Computed values

amorphous Ga-Zn oxide (Ga:Zn = 5:1), Ga atom (with a share of the trapped electrons; neighbours O at 1.88, 1.94 and 2.08 Å; nearest metal Ga at 2.38 Å; 4.11 Å from the defect) at interstitial H (charge -1; as a hydroxyl; nearest metals Ga at 2.4 Å, Ga at 2.5 Å, Ga at 2.9 Å, Ga at 3.0 Å and Ga at 3.2 Å) by DFT-r2SCAN (remark: a learned potential made the glass; metals trap two of the electrons; includes a lasting rearrangement of the glass) -> change in s-orbital occupation in the atomic sphere relative to the same atom in the defect-free structure 0.12
amorphous indium-zinc oxide (5:1 In:Zn), In atom (with a share of the trapped electrons; neighbours O at 2.13, 2.18, 2.29 and 2.38 Å; nearest metal In at 2.83 Å; 3.25 Å from the defect) at interstitial H (charge -1; as a hydroxyl; nearest metals In at 2.4 Å, Zn at 2.5 Å, In at 2.7 Å, In at 2.9 Å and In at 2.9 Å) by DFT-r2SCAN (remark: a learned potential made the glass; it may ionize in a larger cell; metals trap two of the electrons, and in HSE06 such forms are almost never as stable as charge +1) -> change in s-orbital occupation in the atomic sphere relative to the same atom in the defect-free structure 0.13
amorphous gallium-zinc oxide (1:1 Ga:Zn), Ga atom (with a share of the trapped electrons; neighbours O at 1.87, 1.92 and 2.12 Å; nearest metal Ga at 2.59 Å; 4.32 Å from the defect) at interstitial H (charge -1; as a hydroxyl; nearest metals Zn at 2.2 Å, Zn at 2.4 Å, Ga at 2.5 Å, Ga at 3.0 Å and Ga at 3.0 Å) by DFT-r2SCAN (remark: a learned potential made the glass; metals trap two of the electrons; includes a lasting rearrangement of the glass) -> change in s-orbital occupation in the atomic sphere relative to the same atom in the defect-free structure 0.11
amorphous In2O3, In atom (with a share of the trapped electrons; neighbours O at 2.09, 2.13, 2.27 and 2.29 Å; nearest metal In at 2.82 Å; 2.5 Å from the defect) at interstitial H (charge -1; as a hydroxyl; nearest metals In at 2.5 Å, In at 2.6 Å, In at 2.8 Å, In at 2.9 Å and In at 3.3 Å) by DFT-r2SCAN (remark: a learned potential made the glass; it may ionize in a larger cell; metals trap two of the electrons, and in HSE06 such forms are almost never as stable as charge +1) -> change in s-orbital occupation in the atomic sphere relative to the same atom in the defect-free structure 0.10